compound, functional, C-O distance in the transition state (breaking bond) [Å], magnitude of the transition state's imaginary frequency (rigid slab) [cm-1], net Bader charge on the adsorbate in the transition state [e], zero-point correction to the forward barrier [eV]
"loss of one O atom from adsorbed HCHO to the Ir(100) surface, leaving CH2* and O*", rev-vdW-DF2, 2.10, 328, -0.70, 0.00